low-density amorphous InGaZnO$_{4}$ (5.24 g/cm³), O atom (bonded to 1 In, 1 Ga and 1 Zn; 2.82 Å from the defect) at an O vacancy (charge +2; the missing O was bonded to 1 In, 1 Ga and 1 Zn; nearest metals In at 2.5 Å, Zn at 2.7 Å, Ga at 2.8 Å, Zn at 3.0 Å and In at 3.1 Å) / DFT (r2SCAN) (remark: such values missed their lab check; a learned potential made the glass) / nuclear quadrupole coupling constant C_Q of ¹⁷O: 5.39 MHz / electric-field-gradient (EFG) asymmetry η: 0.39